formula & method & activation energy relative to the separately adsorbed reactants [eV] \\
\hline
elementary step CHCHCHCCCHO* + O* → CCHCHCCCHO* + OH* on Ir(211) & RPBE//rev-vdW-DF2 & 2.32 \\